Computed values

[PBEsol] LiAg2TaSe4 (#46): V/N = 24.5 Å3/atom